(010)-oriented ordered Ba0.5Sr0.5Ge surface (#26), 18.8 Å film / HSE06 / calculated band gap 0.00 eV
(100)-oriented Cu2Ag7 surface (#2), 4.8 Å film / HISS / calculated band gap 0.00 eV